DFT results

Within DFT-r2SCAN, HfW2TiO8 (Cmmm, orthorhombic) (+1% uniaxial deformation along [001], cell otherwise fixed) is found to have an average nearest-neighbor distance of 1.999 Å, a smallest first-neighbour distance of hafnium of 2.054 Å and a d_max from Hf to its first coordination shell of 2.145 Å.
Within DFT-PBEsol, Co3Sn2S2 (R-3m, rhombohedral) (-3% biaxial strain parallel to (11-20), zero out-of-plane strain) is found to have an average nearest-neighbor distance of 2.250 Å, a smallest first-neighbour distance of sulfur of 2.116 Å and a d_max from S to its first coordination shell of 2.123 Å.
CdSnSbBi (R3m) (+1.5% biaxial strain in the (0001) plane, other dimensions held) was studied in DFT-PBEsol, where its average nearest-neighbor distance equals 2.847 Å, its smallest first-neighbour distance of cadmium equals 2.778 Å and its d_max from Cd to its first coordination shell equals 3.036 Å.
Within PBE+D3(BJ), Bi2Se3 (Pnma, orthorhombic) (+2% biaxial strain parallel to (100), zero out-of-plane strain) is found to have an average nearest-neighbor distance of 2.811 Å, a smallest first-neighbour distance of bismuth of 2.746 Å and a d_max from Bi to its first coordination shell of 3.481 Å.
Mg3ZnGe2O8 (R-3m, rhombohedral) (lattice fixed to that of Mg3ZnSi2O8) was studied in DFT-PBEsol, where its average nearest-neighbor distance equals 1.842 Å and its average distance from the Ge site to its 4 nearest neighbors equals 1.772 Å.
Within DFT-PBEsol, Pb2ZrSnO6 (I4mm, tetragonal) (lattice fixed to that of Pb2ZrTiO6) is found to have an average nearest-neighbor distance of 2.111 Å and an average distance from the Sn site to its 6 nearest neighbors of 2.026 Å.
Within DFT-r2SCAN, MoSi2-type Hf2Cu (I4/mmm) (+1.6% biaxial strain in the (001) plane, other dimensions held) is found to have an average nearest-neighbor distance of 2.860 Å, a smallest first-neighbour distance of copper of 2.860 Å and a d_max from Cu to its first coordination shell of 3.211 Å.
Within DFT (LDA), a free-standing 2D crystal of Ge2S3Se is found to have an average nearest-neighbor distance of 2.411 Å, a vertical height h between the lowest and highest atoms of 2.921 Å, a cell parameter a of 3.413 Å, a b-axis lattice constant of 5.914 Å and an average distance from the Ge site to its 6 nearest neighbors of 2.427 Å.
Within DFT-PBEsol, InYO3 (P3m1, trigonal) (lattice fixed to that of LaYO3) is found to have an average nearest-neighbor distance of 2.290 Å and an average distance from the In site to its 7 nearest neighbors of 2.454 Å.
TiO2(B) (C2/m) (+3% biaxial strain in the (001) plane, other dimensions held) was studied in DFT (LDA), where its average nearest-neighbor distance equals 1.871 Å, its smallest first-neighbour distance of titanium equals 1.770 Å and its d_max from Ti to its first coordination shell equals 2.138 Å.
Within DFT-PBE, ZnAl2Se4 (I-4, tetragonal) (-3% uniaxial deformation along [001], cell otherwise fixed) is found to have an average nearest-neighbor distance of 2.420 Å, a smallest first-neighbour distance of aluminum of 2.409 Å and a d_max from Al to its first coordination shell of 2.415 Å.
Within DFT-PBE, Pb2SiGe3 (P3m1, trigonal) (lattice fixed to that of Sn2SiGe3) is found to have an average nearest-neighbor distance of 2.565 Å and an average distance from the Pb site to its 4 nearest neighbors of 2.656 Å.
Ga4P3Sb (Amm2) (+1.5% uniaxial strain along [100], other dimensions held) was studied in DFT-PBE, where its average nearest-neighbor distance equals 2.429 Å, its smallest first-neighbour distance of phosphorus equals 2.375 Å and its d_max from P to its first coordination shell equals 2.484 Å.
zinc-blende GaSb (F-43m, cubic) (+1.6% uniaxial deformation along [001], cell otherwise fixed) was studied in DFT-PBEsol, where its average nearest-neighbor distance equals 2.660 Å, its smallest first-neighbour distance of gallium equals 2.660 Å and its d_max from Ga to its first coordination shell equals 2.660 Å.
Within DFT-PBE, SnGe (I-4m2, tetragonal) (+1% biaxial strain parallel to (110), zero out-of-plane strain) is found to have an average nearest-neighbor distance of 2.898 Å, a smallest first-neighbour distance of germanium of 2.898 Å and a d_max from Ge to its first coordination shell of 3.112 Å.
Within DFT-PBE, PbSi2 (I-4m2) (on the lattice of SnSi2) is found to have an average nearest-neighbor distance of 2.503 Å and an average distance from the Pb site to its 4 nearest neighbors of 2.614 Å.